Task: estimate the DFT (r2SCAN) result for YSc2Cu3 [P4/mmm].
Answer: G 40.6 GPa, E-modulus 106 GPa, Poisson's coefficient ν 0.30, mass per unit volume 5.64 g/cm^3, bulk modulus (K) 88.0 GPa and elastic anisotropy index Aᵁ 0.05

Task: estimate the DFT (r2SCAN) result for SrLa5Al3 [P63/mcm].
Answer: L* (CIELAB colour) 82, a* coordinate in CIELAB color space 2, CIELAB yellow-blue coordinate b* 0.00 and CIE 1976 a,b chroma 2

Q: What does r²SCAN+U give for cubic TiVF6 [Fm-3m, no. 225]?
A: The depth of the opposite-spin VBM below the overall VBM is 4.72 eV and the E_CBM(opposite spin) − E_CBM is 0.45 eV.

Task: estimate the DFT (r2SCAN) result for cubic ScZrF6 [Fm-3m, no. 225].
Answer: local magnetic moment on Sc 0.20 μB and local magnetic moment on Zr 0.32 μB

Task: estimate the r²SCAN+rVV10 shifted to the HSE06 gap result for C14H10CdN6Zn [Cccm].
Answer: refractive index n (λ → ∞) 1.62, ion-clamped dielectric constant 2.62, real refractive index (589 nm) 1.65, double refraction at long wavelengths 0.160, 589 nm birefringence 0.176 and Abbe number 31

Task: estimate the DFT (r2SCAN) result for cubic VWMo2 [Fm-3m, no. 225].
Answer: Fermi-level density of states 0.47 per eV per atom

Task: estimate the r²SCAN+rVV10 result for orthorhombic Cs2LiAgSe2 [Ibam, no. 72].
Answer: m*_h,∥c 0.66 m_e, hole effective mass along the a axis 1.0 m_e and hole mass along the b-axis 6.0 m_e

Q: What does r²SCAN shifted to the HSE06 gap give for Bi3AuO6 [Cmc21]?
A: The refractive index for 589 nm light polarised parallel to the a-axis is 2.65, the index of refraction for b-polarized light (589 nm) is 2.46 and the RI at 589 nm (along c) is 2.39.

Q: What does DFT (r2SCAN) give for cubic Cs2RbPuF6 [Fm-3m, no. 225]?
A: The cell volume per atom is 23.9 Å3/atom.

Q: What does r²SCAN+U give for monoclinic Zn2FeTaO6 [P2_1/m, no. 11]?
A: The net spin moment is 0.00 μB per atom.

Q: What does DFT (r2SCAN) give for Ti2Pd3Pt [Cmmm]?
A: The plasma frequency is 3.44 eV, the r.m.s. Fermi speed is 3.82 ×10⁵ m/s, the electrical resistivity times electron MFP is 18.1 ×10⁻¹⁶ Ω m², the minimum unscreened plasma frequency is 2.80 eV, the Drude plasma energy (maximum over directions) is 4.22 eV and the electrical resistivity times electron mean free path (ρ·λ) for transport along the best axis is 12.4 ×10⁻¹⁶ Ω m².

Task: estimate the r²SCAN+rVV10 result for tetragonal LaYAs2 [P4/mmm, no. 123].
Answer: cell volume per atom 27.1 Å3/atom